First-principles data

At the r²SCAN level, MgRhH (space group I4/mmm) shows a volume of 11.0 Å³ per atom. According to r²SCAN, RbTlI2Br2 (space group I4mm) has a high-frequency relative permittivity of 4.24, a frequency of the lowest-lying optic mode at the zone centre of 20 1/cm and a maximum zone-center phonon frequency with LO-TO splitting of 175 1/cm. According to r2SCAN+rVV10, K2MnSbCl (space group P4/nmm) has an electron DOS mass of 0.55 mₑ, an electron effective mass in the lightest direction of 0.54 mₑ, a maximum directional electron effective mass of 0.99 mₑ, a splitting between the lowest and next conduction bands at the conduction band minimum of 0.32 eV, a hole density-of-states effective mass of 2.41 mₑ and a smallest principal effective mass of holes of 0.39 mₑ. At the r2SCAN+rVV10 level, LiInGe2Se4 (space group C2/m) shows a net magnetization of 0.00 μ_B/atom. According to PBEsol against the same mixture, ZrRuSb (space group F-43m) (compare: mixture) has a formation energy with respect to competing phases (PBEsol) of 89 meV atom⁻¹. At the r²SCAN level, Hf2Hg (space group I4/mmm) shows a calculated bandgap of 0.00 eV. At the r²SCAN level, YPtAs (space group P63/mmc) shows a net magnetization of 0.00 μ_B/atom. At the r²SCAN level, TaBeB (space group P63/mmc) shows a room-temperature resistivity of 9.7 uOhm cm. At the r²SCAN level, LaYSc (space group R3m) shows a volumetric mass density of 4.82 g/cc, an energy above the lowest-energy combination of other phases of 70 meV atom⁻¹ and a Fermi-level density of states of 1.27 per eV per atom. According to r²SCAN, CaZn (space group Pm-3m) has a ΔEf of -0.23 eV/atom. According to r2SCAN+rVV10, Tl4SrS3 (space group I4/mcm) has a volumetric mass density of 7.84 g/cc and an E_coh of 3.44 eV/atom. According to r²SCAN, CeRh2B2C (space group I4/mmm) has a volumetric mass density of 8.39 g/cc, an energy above the lowest-energy combination of other phases of -44 meV atom⁻¹, an E_coh of 6.50 eV/atom and a Fermi-level density of states of 0.34 per eV per atom. At the linear response in r2SCAN level, CaHfPt2As2 (space group P63/mmc) shows an electron-phonon mass enhancement parameter λ of 0.48. According to r²SCAN, Li4AgCl5 (space group I4/mmm) (temperature: 300, carriers: electrons, doping: 19) has a calculated band gap including spin-orbit coupling of 2.53 eV. According to r²SCAN, NiZnAs (space group F-43m) has a room-temperature resistivity of 18.9 uOhm cm. According to r²SCAN, ordered K0.5Na0.5MgAs (space group P4mm) has an ε_elec from r2SCAN of 6.33.